Simulation summary

Task: estimate the DFT (PBE) result for a (001)-oriented MoW2 surface [#69] (thickness t = 6.7 Å).
Answer: average nearest-neighbour interatomic distance 2.688 Å, film thickness t from the outermost nuclear positions 4.338 Å and shortest interatomic distance d_min 2.688 Å